## Li2InScSe3S [P1]
LDA results
conduction-band effective mass: 0.78 m_e

## O$_8$Sr$_6$Zr [No. 225]
LDA results
conduction-band effective mass: 0.60 m_e

## ordered Cd$_{0.25}$Zn$_{0.75}$O [No. 115]
r2SCAN results
conduction-band effective mass: 0.13 m_e

## AlGa$_5$Sb$_6$ [No. 146]
r2SCAN-L results
conduction-band effective mass: 0.04 m_e